Simulation summary

[r2SCAN] BaGa2As2 (R-3m): E_form = -0.76 eV/atom
[r2SCAN+D3(BJ)] TiAuCl6 (P-1): E_form = -1.25 eV/atom
[PET-OMat-S (machine-learned potential)] SnNi3Ge2 (P6/mmm): E_form = -0.26 eV/atom
[LDA] Sc4MgZn3Sn4 (Imm2) (remark: doubtful: it includes the strain energy of another functional's geometry): E_form = -0.47 eV/atom
[r2SCAN+rVV10] HfPt2S2Se4 (P3m1) (remark: doubtful: it includes the strain energy of another functional's geometry): E_form = -0.87 eV/atom
[HSE06] Mn2InSn (P4/mmm) (remark: not the ground state; doubtful): E_form = 0.02 eV/atom
[LDA] SnSbAs2 (Cm): E_form = -0.03 eV/atom
[AM05] MgAg2SnTe4 (I-42m) (remark: doubtful: it includes the strain energy of another functional's geometry): E_form = -0.27 eV/atom
[r2SCAN+D3(BJ)-ATM] Cs4AuHCl2 (P2/m): E_form = -1.27 eV/atom
[HSE06] Zn3PtGa4 (P4/mmm): E_form = -0.10 eV/atom
[LDA] half-Heusler LiAlSi: E_form = -0.24 eV/atom
[r2SCAN+D3(BJ)] InAlSSe (Pm): E_form = -0.80 eV/atom
[SevenNet-0 (machine-learned potential)] CaHfGeO5 (C2/c): E_form = -2.84 eV/atom
[MACE-MPA-0 (machine-learned potential)] Zr2RuCo3 (R-3m): E_form = -0.33 eV/atom
[PBEsol] Ca5Mg (P4/mmm): E_form = -0.02 eV/atom
[r2SCAN+D3(BJ)+SOC] Sb2Al2PAs3 (R3m) (remark: doubtful: it includes the strain energy of another functional's geometry): E_form = -0.07 eV/atom
[PET-OMAD-S (machine-learned potential)] Y2Sc2CSn2 (I4/mmm): E_form = -0.90 eV/atom
[PET-MAD-S 1.6 (machine-learned potential)] PdPtBr6 (R-3): E_form = -0.46 eV/atom
[HSE06] RhAl5 (P4/mmm) (remark: doubtful: it includes the strain energy of another functional's geometry): E_form = -0.42 eV/atom
[PBEsol] Sr4Mn4Sn3Ge (I4mm) (remark: not the ground state): E_form = -0.20 eV/atom
[r2SCAN] MoRh2Zn (I4/mmm): E_form = -0.25 eV/atom
[PBEsol] CuIn2 (Fm-3m): E_form = -0.03 eV/atom
[vdW-DF] HfWS2Te2 (P3m1): E_form = -0.76 eV/atom
[optB88-vdW] ZrSSe (P-3m1) (remark: doubtful: it includes the strain energy of another functional's geometry): E_form = -1.59 eV/atom
[rVV10] AsSeI (P21/m): E_form = -0.35 eV/atom
[PET-OMAD-S (machine-learned potential)] Na4AuBr3 (Cmmm): E_form = -1.20 eV/atom
[vdW-DF-C09] Zn3Pb2SiP6 (C2) (remark: doubtful: it includes the strain energy of another functional's geometry): E_form = -0.04 eV/atom
[r2SCAN] IrPt (Pm-3m): E_form = 0.43 eV/atom
[PET-OMat-S+D3(BJ) (machine-learned potential)] BeMg3Se2Te2 (Pmm2): E_form = -0.83 eV/atom
[rSCAN] LiCdSeCl (R3m) (remark: doubtful: it includes the strain energy of another functional's geometry): E_form = -1.31 eV/atom
[r2SCAN] BaPtGa (P63/mmc): E_form = -0.84 eV/atom
[PBEsol] ScNb2Si (P4/mmm): E_form = -0.30 eV/atom